Simulation summary

crystal	space group	case	theory	strain energy per atom [meV/atom]	average of the two in-plane principal stresses (tension taken as positive) [GPa]
NaLiCuPS4	I-4	-0.8% biaxial strain in the (001) plane	DFT (r2SCAN)	0.312	-0.331